Compound, Symmetry, Case, Functional, Activation energy for Nb vacancy hopping (machine-learned force field) [eV]
orthorhombic TaNbN₃, Pnma, "ion: Nb, by: vacancy", the learned potential PET-MAD (on structures that it relaxed and DFT didn't), 2.77